## GaAl3As2P2 (space group P3m1)
DFT (LDA) results
volume: 21.2 Å³/atom

## VGeAs (space group I4mm)
DFT-PBEsol results
elastic constant C13: 74.46 GPa
elastic constant C33: 247.6 GPa
elastic constant C44: 106.8 GPa
Poisson's ratio (Hill average): 0.199
longitudinal speed of sound in a polycrystal: 6.070 km/s
transverse speed of sound in a polycrystal: 3.720 km/s

## Ge5S2Se2Te (space group R3m)
DFT (r2SCAN) results
remark: doubtful: it relaxed to a cell whose proportions differ from the given one's by over 8%
calculated smallest direct gap: 0.745 eV

## Zr3TiFe2Al6 (space group R3m)
PBEsol+DMFT results
largest lasting moment of a d shell in the paramagnet: 1.051 μB
largest instantaneous moment of a d shell: 2.008 μB
mass enhancement of the quasiparticles: 1.517

## Ni2ZrGe2 (space group I4/mmm)
MACE-MPA-0 (machine-learned potential) results
lowest optical phonon at the zone centre (negative if imaginary): 86.71 cm⁻¹

## Ag2BiSbSe4 (space group P2/m)
rev-vdW-DF2 results
shear modulus (Hill average): 21.25 GPa
Young's modulus (Hill average): 56.94 GPa
Poisson's ratio (Hill average): 0.339
longitudinal speed of sound in a polycrystal: 3.488 km/s
transverse speed of sound in a polycrystal: 1.720 km/s
elastic Debye temperature: 196.8 K

## HgIn4Bi4Se (space group R3m)
GAM results
formation energy: 0.03 eV/atom

## delafossite CuAlO2 (space group R-3m), -1% biaxial strain in the (11-20) plane
PET-MAD-S 1.6 (machine-learned potential) results
mean lattice thermal conductivity at 300 K: 67.08 W/(m K)
lattice thermal conductivity across the c axis at 300 K: 56.97 W/(m K)
lattice thermal conductivity along the c axis at 300 K: 87.29 W/(m K)
mean lattice thermal conductivity at 300 K with a single isotope of each element: 68.38 W/(m K)
observed: unstrained CuAlO2 (delafossite, R-3m): thermal conductivity = 3.5 W/(m K) (298 K)

## BaScGeF (space group P4/nmm)
WC results
volume: 24.6 Å³/atom

## Zn3InO4 (space group I-42m)
DFT (r2SCAN) results
density of states within about 0.2 eV of the Fermi level: 0.132 states/eV per atom

## BeAg2GeTe4 (space group I-42m)
hybrid DFT (HSE06) results
formation energy: -0.19 eV/atom

## Cu3AsS4 (space group P-43m), under biaxial strain of +1.6% in the (001) plane
DFT-PBEsol results
lowest optical phonon at the zone centre (negative if imaginary): 80.82 cm⁻¹

## Ti5AlMo3Ni3 (space group Cmm2)
EAM (force field) results
elastic Debye temperature: 381.8 K

## AgTl3As2Se2 (space group P-4m2)
PET-OMAD-S (machine-learned potential) results
bulk modulus: 46 GPa

## HgScAu2Si2 (space group Amm2)
HSE03 results
density of states within about 0.4 eV of the Fermi level: 0.247 states/eV per atom

## Rb2NaGaI4 (space group P2/m)
B3LYP results
calculated band gap: 4.32 eV